lead iron tantalate (Pb$_2$FeTaO$_6$) (space group Amm2), neutral vacant O site (next to 1 Fe and 1 Ta), 30-atom host supercell | r2SCAN+rVV10 (remark: not the ground state; doubtful: the run may have ended in a false, metastable or unconverged electronic or spin state) | total magnetization of the cell: 12.91 Bohr magnetons | maximum local spin moment: 3.785 Bohr magnetons
YLu$_2$TaO$_7$ (space group Cmcm), neutral vacant Y site, 44-atom host supercell | PBEsol (remark: doubtful: the moment doesn't fit the electron count, so bands are partly filled on this k-mesh) | total magnetization of the cell: 2.061 Bohr magnetons | maximum local spin moment: 0.348 Bohr magnetons
Ag3NbS4 (space group P-43m), Zn substituting for Ag, 1 in 12 | PBEsol | total magnetization of the cell: 0.995 Bohr magnetons | maximum local spin moment: 0.226 Bohr magnetons
CaPS3, neutral P vacancy in a sheet, 40-atom cell | r2SCAN+D3(BJ)-ATM | total magnetization of the cell: 1 Bohr magnetons | maximum local spin moment: 0.187 Bohr magnetons
magnesium orthovanadate (Mg$_3$V$_2$O$_8$) (space group R$\bar{3}$m), Ti dopant on a vanadium site, on 1 of 4 sublattice sites | PBEsol | total magnetization of the cell: 1 Bohr magnetons | maximum local spin moment: 0.177 Bohr magnetons
cadmium indate (CdIn$_2$O$_4$) (space group I4$_1$/amd), Tl dopant on a Cd site, on 1 of 4 sublattice sites | r2SCAN+D3(BJ)-ATM (remark: doubtful) | total magnetization of the cell: 0.082 Bohr magnetons | maximum local spin moment: 0.014 Bohr magnetons
Na2MgIrO4 (space group P2/m), N substituting for O (6-fold site), 4.17% N | HSE06 | total magnetization of the cell: 7 Bohr magnetons | maximum local spin moment: 0.752 Bohr magnetons
Sc$_2$MnTeO$_8$ (space group Cmmm), vanadium dopant on a Te site, on 1 of 4 sublattice sites | r2SCAN (remark: doubtful) | total magnetization of the cell: 11.07 Bohr magnetons